Calculated properties

Calculations on a Si atom (bonded to 3 H and N) of intact adsorbed SiH3(NEt2) on amorphous HfO2 with 6.7 OH groups/nm² (coverage 0.84 × 10¹⁴ cm⁻²) with HSE06 ΔSCF on r2SCAN+rVV10 geometries (remark: its lab check passed, but had no case like this; one small patch, and a learned potential made the glass) yield a Si 2p3/2 core-level binding energy (CLBE, from the surface's pre-adsorption vacuum level, aligned to one measured peak) of 105.77 eV. Calculations on a surface Si atom (bonded to Cl and 2 Si, and to O of the adsorbate; 1.9 Å below the adsorbate-free surface's top heavy atom) beside reacted HCHO (inserted into a surface Si-Si bond) on silicon (100) surface in the 2×1 reconstruction with one chlorine atom bonded to each dimer atom (coverage 0.85 × 10¹⁴ cm⁻²) with HSE06 ΔSCF on r2SCAN+rVV10 geometries (remark: other products may be lower) yield a Si 2p3/2 core-level binding energy (CLBE, from the surface's pre-adsorption vacuum level, aligned to one measured peak) of 106.58 eV and a Si 2p3/2 chemical shift referenced to the substrate's own Si 2p3/2 line of 1.51 eV. Calculations on a surface Si atom (bonded to 3 N, and to C of the adsorbate; 0.2 Å below the adsorbate-free surface's top heavy atom) beside intact adsorbed dicobalt hexacarbonyl tert-butylacetylene on clean β-Si3N4(0001) surface (coverage 0.67 × 10¹⁴ cm⁻²) with HSE06 ΔSCF on r2SCAN+rVV10 geometries (remark: its lab check passed, but had no case like this; the surface is metastable, as it has a lower form; partly dissociated, with a bond stretched by over 18%; at best metastable, as a reacted form is lower; a bond of the surface opens) yield a Si 2p3/2 core-level binding energy (CLBE, from the surface's pre-adsorption vacuum level, aligned to one measured peak) of 106.59 eV and a Si 2p3/2 chemical shift referenced to the substrate's own Si 2p3/2 line of -0.22 eV. Calculations on a Si atom (in CH5OSi; bonded to H, O and C, and to O of the surface) of the adsorbed product of the step O-SiHMe(OEt)* + H2O → O-SiHMe(OH)* + EtOH (earlier: SiHMe(OEt)2 binds at O-H and loses OEt as EtOH) on amorphous SiO2 with 4.1 OH groups/nm² (coverage 0.69 × 10¹⁴ cm⁻²) with HSE06 ΔSCF on r2SCAN+rVV10 geometries (remark: its lab check passed, but had no case like this; one small patch, and a learned potential made the glass; the surface is metastable, as it has a lower form; the product may have lower forms) yield a Si 2p3/2 core-level binding energy (CLBE, from the surface's pre-adsorption vacuum level, aligned to one measured peak) of 107.73 eV and a Si 2p3/2 chemical shift referenced to the substrate's own Si 2p3/2 line of -1.19 eV. With PBEsol ΔSCF on r2SCAN+rVV10 geometries, we obtain for a surface Si atom (bonded to O, Si and Ge, and to C of the adsorbate; 1.4 Å below the adsorbate-free surface's top heavy atom) beside reacted ZnEt2 (split into C2H5Zn (on Ge and O) and C2H5 (on Si)) on Si0.5Ge0.5(100) slab with one Si-bound OH and one Ge-bound H per dimer, alternating between the two sides of the row (coverage 0.82 × 10¹⁴ cm⁻²) (remark: its lab check passed, but had no case like this; one random arrangement of the alloy; other products may be lower) a Si 2p3/2 core-level binding energy (CLBE, from the surface's pre-adsorption vacuum level, aligned to one measured peak) of 104.77 eV and a Si 2p3/2 chemical shift referenced to the substrate's own Si 2p3/2 line of 1.01 eV.